Computed values

According to r2SCAN meta-GGA, a (20$\bar{1}$)-oriented Co$_{5}$Ir surface (C2/m, No. 12) (Co$_{2}$Ir termination above Co and, on the other side, Co termination above Co and Co) has a mean surface energy of 2.38 J/m² and a mean tensile surface stress averaged over directions of 2.4 N/m.

At the r2SCAN meta-GGA level, the (011) surface of RbF·H2O (Pnma) (ending in H over O, H and Rb, from the bulk band edges) shows an ionization energy of 6.18 eV.

According to HSE06 hybrid DFT, substitutional F on the S site in BaS$_{3}$Te (Pnma, No. 62) (Wyckoff 8d, x = 0.12, y = 0.51, z = 0.84) has a transition level above valence band (+1/-1) of 1.32 eV and a transition level below conduction band (+1/-1) of 1.36 eV.

According to r2SCAN meta-GGA, a (110)-oriented Ba surface (Im$\bar{3}$m, No. 229) (Ba termination above Ba) has a tensile surface stress averaged over directions of 0.0 N/m.

At the HSE06 hybrid DFT level, a (110)-oriented surface of two-layer pseudowollastonite (CaO$_{3}$Si) (half a plane of CaO$_{2}$ termination above O, CaSiO, O, O, CaSi and 2 O, from the bulk band edges) shows an ionization energy of 7.33 eV.

At the r2SCAN meta-GGA level, the (100) surface of La2Au4GeSi3 (P-4m2) (ending in LaAu2Si2 over LaAu2GeSi) shows a work function of 4.12 eV.

According to r2SCAN with HSE06 band edges, substitutional Tm on the Sb site in CsO$_{8}$P$_{2}$Sb (P$\bar{3}$, No. 147) (remark: further charges may be stable) has a unpaired electrons outside 4f shells (charge -1) of 1 and a unpaired electrons outside 4f shells (charge -2) of 0.00.

According to DD-RSH-CAM, the P vacancy in Ga$_{2}$P$_{4}$Sr$_{3}$ (C2/c, No. 15) (Wyckoff site 8f, x = 0.16, y = 0.08, z = 0.58) (remark: further charges may be stable) has a transition level above valence band (0/-1) of 1.16 eV and a transition level below conduction band (0/-1) of 0.79 eV.

At the HSE06 hybrid DFT level, a (211)-oriented O$_{5}$Ta$_{2}$ surface (Pmma, No. 51) (half a plane of O termination above half a plane of O, half a plane of O and O, from the bulk band edges) shows an ionization energy of 9.50 eV.

At the r2SCAN meta-GGA level, a substitutionally disordered alloy of Cu$_{2}$Cd$_{0.125}$Zn$_{0.875}$GeS$_{4}$ (Pmn2$_{1}$, No. 31) shows a volume of 18.7 Å³/atom.

At the r2SCAN on a learned potential's paths level, Cu migration by the vacancy mechanism in 2H-YCuO2 (P63/mmc) (charge: 1, path: the easiest) shows a migration barrier of 1.54 eV.

According to DD-RSH-CAM, substitutional F on the Se site in monoclinic As$_{2}$Se$_{3}$ (at (0.13, 0.62, 0.6) on a 4e lattice site) has a zero phonon line (hole capture at charge 0) of 1.13 eV, a relaxation energy (hole capture at charge 0) of 0.58 eV, a mean phonon energy (hole capture at charge 0) of 16 meV, a lower bound on the Huang Rhys factor (hole capture at charge 0) of 36.5, a classical barrier to nonradiative capture (hole capture at charge 0) of 0.13 eV and an emission peak if radiative (hole capture at charge 0) of 0.55 eV.

According to HSE06 hybrid DFT, substitutional Sc on the Zr site paired with substitutional Ti on the Zr site in monoclinic O$_{2}$Zr (P2$_{1}$/c, No. 14) (remark: the host may rearrange around Sc_Zr–Ti_Zr(+1)) has a transition level above valence band (+1/0) of 0.41 eV and a transition level below conduction band (+1/0) of 4.79 eV.

At the r2SCAN meta-GGA level, a (110)-oriented Ge$_{6}$Tc$_{7}$U$_{4}$ surface (Im$\bar{3}$m, No. 229) (half a plane of Tc termination above 2 Ge and, on the other side, half a plane of Tc termination above U$_{2}$TcGe$_{2}$) shows a mean surface energy of 2.01 J/m² and a mean tensile surface stress averaged over directions of 1.0 N/m.

According to HSE06 hybrid DFT, substitutional Ga on the Hf site paired with substitutional Sc on the Hf site in HfO$_{4}$Zr (Pc, No. 7) (ordered alloy) (remark: the host may rearrange around Ga_Hf–Sc_Hf(+1); a lower state of Ga_Hf–Sc_Hf(+1) may be missing; the host may rearrange around Ga_Hf(+1)) has a binding energy (positive if they attract) (Ga_Hf(+1) + Sc_Hf(0) → Ga_Hf–Sc_Hf(+1)) of 1.06 eV.

At the r2SCAN meta-GGA level, a (010)-oriented orthorhombic Mo$_{9}$Se$_{11}$ surface (Se termination above 2 Se) shows a surface energy of 0.20 J/m2.

According to r2SCAN meta-GGA, a dilute Cu impurity in D019 Fe$_{3}$Sn (remark: it replaces Fe; with a chemical potential of 0.0 eV for the replaced atom) has a heat of solution from its element of 0.25 eV.

According to HSE06 hybrid DFT, the (001) surface of NH4Sn(SO4)F (P21/c) (ending in HO (out of HO2) over O, NS (out of NHS), H (out of NHS), O, 2 H, F, O (out of HO2), Sn, Sn, HO2, F, O, 2 H, O, NHS, NHS, O, 2 H, O, F, HO2 and Sn, from the bulk band edges) has an ionization energy of 7.80 eV.

At the r2SCAN+U level, a (201)-oriented Mg$_{3}$O$_{4}$V surface (Cmmm, No. 65) (Mg3O4V termination above Mg3O4V) shows a moment within spheres of topmost atoms (V) of 2.22 μB.

At the r2SCAN meta-GGA level, a (10$\bar{1}$1)-oriented Al$_{3}$Ba$_{5}$Ga$_{2}$Sn surface (P$\bar{6}$m2, No. 187) (Ba termination above half a plane of Ba and GaAl$_{2}$Sn) shows a work function of 2.10 eV.

At the r2SCAN meta-GGA level, a random alloy of Cr0.75Fe0.25B4 (Pnnm) shows an energy of formation of -0.23 eV/atom.

At the r2SCAN+U level, Ba$_{2}$O$_{9}$V$_{3}$ (P2$_{1}$, No. 4) shows a nearest neighbours (V–O) of 1.66 Å and a nearest neighbours (Ba–O) of 2.64 Å.

According to r2SCAN with HSE06 band edges, a H interstitial in K$_{2}$O$_{5}$Si$_{2}$ (Cc, No. 9) (in the growth environment that most promotes this defect) has a formation energy with Fermi level at valence band top (charge +1) of -2.26 eV, a formation energy with Fermi level at valence band top (charge 0) of 1.79 eV and a formation energy with Fermi level at valence band top (charge -1) of 6.54 eV.

According to HSE06 hybrid DFT, N on O's site next to a vacancy of O in HfSiO4 (I41/amd) has a transition level above valence band (-1/-3) of 6.73 eV and a transition level below conduction band (-1/-3) of 0.51 eV.

At the r2SCAN with HSE06 band edges level, substitutional Co on the Ga site in chalcopyrite AgGaS$_{2}$ (in the growth environment that most promotes this defect) shows a formation energy with Fermi level at valence band top (charge +2) of 0.77 eV, a formation energy with Fermi level at valence band top (charge +1) of 0.90 eV, a formation energy with Fermi level at valence band top (charge 0) of 0.67 eV, a formation energy with Fermi level at valence band top (charge -1) of 1.56 eV and a formation energy with Fermi level at valence band top (charge -2) of 4.46 eV.

According to r2SCAN+rVV10, a hole trapped by its own lattice distortion in Cu$_{2}$HgSeSiTe$_{3}$ (Cm, No. 8) (remark: no self-trapped carrier was found) has a trapping energy of 0.00 eV.

According to HSE06 hybrid DFT, substitutional F on the O site paired with substitutional Sb on the Sn site in rutile O$_{2}$Sn has a net spin moment (charge +2) of 0 μB.

At the HSE06 hybrid DFT level, the (011) surface of Y2Cu(SO4)2(TeO3)2 (P-1) (ending in half a plane of O over half a plane of S2O2, O, half a plane of O and Y, from the bulk band edges) shows an electron affinity of 5.85 eV.

According to r2SCAN+rVV10, the (001) surface of LiSrSb (Pnma) (ending in Sr over Sb) has a surface energy of 0.82 J/m2.

According to HSE06 hybrid DFT, Ca on Al's site next to Zn on Al's site in wurtzite AlN (P63mc) (remark: another spin is within 0.1 eV) has a net spin moment (charge +1) of 1 μB.

At the r2SCAN meta-GGA level, substitutional Al on the Ga site paired with substitutional Zn on the Ga site in monoclinic Ga$_{2}$O$_{3}$ shows a transition level above valence band (+1/0) of -0.01 eV and a transition level above valence band (0/-1) of 0.40 eV.

According to r2SCAN with HSE06 band edges, the B vacancy in BLi$_{3}$O$_{3}$ (P2$_{1}$/c, No. 14) (in the growth environment that most promotes this defect) has a formation energy with Fermi level at valence band top (charge +2) of 0.75 eV, a formation energy with Fermi level at valence band top (charge +1) of 1.10 eV, a formation energy with Fermi level at valence band top (charge 0) of 3.22 eV, a formation energy with Fermi level at valence band top (charge -1) of 5.94 eV, a formation energy with Fermi level at valence band top (charge -2) of 9.57 eV and a formation energy with Fermi level at valence band top (charge -3) of 13.57 eV.